Calculated properties

Compound; Case; Method; Remark; Au 4f7/2 core-level binding energy relative to EF (calibrated against one experimental peak) [eV]; Au 4f7/2 binding energy shift relative to the substrate peak [eV]; Initial-state component of the Au 4f7/2 binding energy shift with respect to the substrate line [eV]; Au 4f7/2 final-state shift vs. the substrate line [eV]
adsorbate-free Au(111); "surface Au atom (bonded to 9 Au, and to Cl of the adsorbate; level with the adsorbate-free surface's top heavy atom; one of 3 alike) beside the adsorbed product of the step TiCl4 → TiCl3* + Cl*, adsorbed at an areal density of 0.86/nm²"; r²SCAN ΔSCF on r²SCAN+rVV10 geometries; "its lab check passed, but had no case like this; the real surface's full reconstruction is left out; the product may have lower forms"; 83.52; -0.42; -0.41; -0.01